Calculations on (benzene)(1,3-cyclohexadiene)ruthenium adsorbed on a full inhibitor layer of bis(dimethylamino)dimethylsilane (bound by SiMe2(NMe2)2 → SiC6H17N2* + ½ H2; 1.9 per nm²) on Ru (0001), bare (surface cell area 1.57 nm²) with transition-state theory on optB88-vdW//r2SCAN+rVV10 (remark: not checked against measurements; with estimated vibrations) yield a kB T² d ln k_des/dT for molecular desorption at 250 °C of 0.79 eV, a log10[k_des,mol (s⁻¹)] at 150 °C of 8.5, a log10[k_des,mol (s⁻¹)] at 250 °C of 10.3 and a log10[k_des,mol (s⁻¹)] at 350 °C of 11.5.
With DD-r2SCAN, we obtain for the point defect Cu_i in monoclinic HfO2 (spin-polarized, total moment 0 μB at charge state +3 and 1 μB at charge state +2) (remark: the host also self-traps holes; such values missed their lab check) a vertical photoionization energy for hole emission from charge state +3 of 2.05 eV.
With r2SCAN+rVV10, we obtain for the band of the umbrella of CH3 bonded to N (4 modes per cell) at the reacting site after the step Hf(NEtMe)4 → Hf(NEtMe)3* + NEtMe* on p(2×2) asymmetric-dimer phase of bare Si(100) (1.2 nm² surface cell) (remark: the product may have lower forms) an intensity-weighted band center in the harmonic approximation of 1413 cm^-1.
With transition-state theory on HSE06-D3(BJ)//r2SCAN+rVV10, we obtain for the reaction O-H* + MoCl5 → O-MoCl4* + HCl at a full inhibitor layer of (dimethylamino)trimethylsilane (bound by SiMe3(NMe2) + H* → SiC3H9* + C2H7N; 2.7 per nm²), less one molecule per cell, on amorphous Al2O3 with 7.2 OH per 100 Å² of surface (1.11 nm² supercell, gas pressure 10 Pa) (remark: not checked against measurements; one patch of a glass that a learned potential made; the slab has a lower form; with estimated vibrations) an Arrhenius activation energy of the reaction from the adsorbed state at 400 °C of 0.01 eV, a log10(k/s⁻¹) from the adsorbed state at 400 °C of 13.1, a log10 of the rate constant of the reverse reaction in s⁻¹ at 400 °C of 10.8 and a log10 γ (γ = reaction probability per collision) at 400 °C of 0.0.
Calculations on tetragonal P42/nmc ZrO2 with Y substituting 12.5% of the cation sites and charge-compensating vacancies on 3.12% of the O sites (Zr28Y4O62 SQS supercell, one configuration, matched to the polar phase's (111) plane at +2% biaxial strain, own lowest-energy orientation) with r2SCAN+rVV10 (remark: the tetragonal cell is distorted, and is tetragonal only on average) yield a mean net Bader charge of Y of 2.27 e, a mean net Bader charge of Zr of 2.69 e and a mean net Bader charge of O of -1.36 e.
Calculations on interstitial O2 in low-density a-InGaZnO4 (5.24 g/cm³) (site beside a cavity, triplet O2 when q = 0, no metal–O bond at either end, n-type limit with EF at the CBM, vs. O2 gas) with DFT-r2SCAN (remark: a learned potential made the glass; not checked against measurements, and a related check on crystals missed; without dispersion; one site in one model) yield a defect formation energy, q = 0 of -0.17 eV, a defect formation energy, q = -1 of 0.17 eV and a defect formation energy, q = -2 of -0.44 eV.
With a collision-limit estimate on ωB97M(2)//PBE0-D3(BJ), we obtain for the gas-phase reaction GaH3(NCMe) → GaH3 + MeCN (NCMe: acetonitrile) (remark: not checked against measurements) an upper limit of log10 k∞ (k∞ in s⁻¹) at 200 °C of 9.9, an upper limit of log10 k∞ (k∞ in s⁻¹) at 300 °C of 11.0 and an upper limit of log10 k∞ (k∞ in s⁻¹) at 400 °C of 11.8.
Calculations on fcc Cu(100) with one surface Cu vacancy per cell (surface cell area 102 Å²) with PBEsol + Boltzmann transport (remark: the same calculation in r2SCAN missed its lab check) yield a fraction of drift momentum lost in surface scattering, 1 - p (0 if specular) of 0.165, a Δρ·d per surface, thick-film limit of 1.89 μΩ cm nm, a diffuse-scattering cross-section of a single defect of 16.3 Å² and a Δ(ρd) at 1 defect/nm², relative to the clean surface of 1.86 μΩ cm nm.
Calculations on a free-standing (110) film of 2 cation layers cut from α-PbO2-type (Pbcn) TiO2 (indexed on a 4.5 × 5.5 × 4.9 Å cell, bare) with r2SCAN on r2SCAN+rVV10 geometries (remark: not checked against measurements; these methods wrongly put other TiO2 phases below rutile) yield a formation energy from the bulk rutile polymorph (P42/mnm) of 528.2 meV per cation and a total energy of the uncleaved crystal relative to that of bulk rutile (space group P42/mnm) of -19.5 meV per cation.
With RPBE + defect scattering theory, we obtain for the point defect Cl_i in OsSi (Pm-3m, #221) (remark: not checked against measurements; may not be converged with the cell's size; spin-orbit coupling would change it) a Δρ0/c in the dilute limit of 17.6 μΩ cm per at.%.
With r2SCAN+rVV10, we obtain for Al-Nb co-doped m-HfO2 (P21/c), 6.25 cat% Al and 6.25 cat% Nb (zero stress, one Hf28Al2Nb2O64 special quasirandom structure (SQS)) an average clamped static dielectric constant of 18.3, a minimum principal static dielectric constant (clamped, constant strain) of 15.1, an ε2^S (static, ε1^S ≤ ε2^S ≤ ε3^S, principal values) of 19.2 and a maximum principal value of the clamped static dielectric tensor (constant strain) of 20.7.
With transition-state theory on r2SCAN+rVV10, we obtain for the reaction Mo(CO)6 → MoC6O6(NH2)* (in which the surface's Si-N bond parts, with what it took from the surface in brackets) at a full inhibitor layer of CF3COOH (bound by CF3COOH + NH2* → C2O2F3* + NH3; 3.4 per nm²), less one molecule per cell, on amorphous Si3N4 surface with 4.3 NH2 nm⁻² and 4.3 NH nm⁻² (1.16 nm² supercell, gas pressure 10 Pa) (remark: not checked against measurements; its edge-sharing tetrahedra may be unusually reactive; one patch of a glass that a learned potential made; the slab has a lower form; with estimated vibrations) a log10 of the net rate per site in s⁻¹ at 150 °C, for this reaction in the absence of competing ones of -18.0, a log10 of the net rate per site in s⁻¹ at 250 °C, for this reaction in the absence of competing ones of -14.6 and a log10 of the net rate per site in s⁻¹ at 350 °C, for this reaction in the absence of competing ones of -12.3.
With rev-vdW-DF2, we obtain for *AlHCl2 → *AlHCl + *Cl on Al3Ta(110) (Al-terminated) (remark: this method missed its lab check; the top lies below the separated reactants or products) an Ea from the adsorbed reactant of 0.55 eV and an Ea,app (from the gas-phase reactant) of -1.63 eV.
With r2SCAN ΔSCF on r2SCAN+rVV10 geometries, we obtain for a C atom (in C5MoO5; bonded to O and Mo, and to 3 Mo of the surface) of reacted Mo(CO)6 (split into C5MoO5 (on Mo and O) and CO (on Mo)) on O-covered Mo(110) (0.50 ML, threefold sites, 2×1) (surface concentration Γ = 0.89 nm⁻²) (remark: not checked against measurements; other products may be lower) a chemical shift ΔEb of the C 1s photoelectron line after adding the work function of the surface without adsorbates, taking C attached to O and Mo in gas-phase Mo hexacarbonyl as zero of -3.57 eV, an initial-state part of the C 1s shift (relative to C bonded to O and Mo in gaseous hexacarbonylmolybdenum, after adding the adsorbate-free surface's work function) of -0.04 eV and a final-state (screening) part of the C 1s shift (relative to C bonded to O and Mo in gaseous hexacarbonylmolybdenum, after adding the adsorbate-free surface's work function) of -3.53 eV.
Calculations on interstitial boron (B_i) diffusion in WSi2 (I4/mmm, #139) with r2SCAN+rVV10 on rescaled r2SCAN geometries (remark: not checked against measurements) yield a 3D migration energy barrier Em without zero-point correction of 2.46 eV and a migration energy Em for three-dimensional diffusion including r2SCAN ZPE of 2.44 eV.
With transition-state theory on HSE06-D3(BJ)//r2SCAN+rVV10, we obtain for the reaction O-H* + HfCl4 → O-HfCl3* + HCl on hydroxylated α-cristobalite SiO2(101) (4.9 single silanols/nm²) (1.63 nm² supercell, gas pressure 10 Pa) (remark: r2SCAN+rVV10 missed its lab check on sticking probabilities; a higher saddle may lie on the way) an Arrhenius activation energy of the reaction from the adsorbed state at 250 °C of 0.21 eV, a log10(k/s⁻¹) from the adsorbed state at 250 °C of 10.9, a log10 of the rate constant of the reverse reaction in s⁻¹ at 250 °C of 12.2 and a log10 γ (γ = reaction probability per collision) at 250 °C of 0.0.